| formula | space group | experiment | theory | result |
|---|---|---|---|---|
| rhombohedral Sb2Se3 | R-3m | Sb2Se3 (Pnma): cohesive energy 2.82 eV per atom (heats of formation); Sb2Se3 (orthorhombic, Pnma): density 5.8 g/cm³ | r2SCAN+rVV10 | density 5.86 g/cm³; energy above competing phases 16 meV/atom; cohesive energy 2.99 eV/atom |
| monoclinic Rh3Sn4 | C2/m, no. 12 | - | r2SCAN | density 9.29 g/cm³; energy above competing phases 46 meV/atom; cohesive energy 4.57 eV/atom; states at Fermi level 0.45 per eV per atom |
| beta-strontium cyanamide | R-3m, no. 166 | - | r2SCAN | density 3.07 g/cm³; energy above competing phases -427 meV/atom |
| monoclinic V3N2 | C2/m, no. 12 | - | r2SCAN | density 6.11 g/cm³; energy above competing phases 97 meV/atom; cohesive energy 5.81 eV/atom; states at Fermi level 0.49 per eV per atom |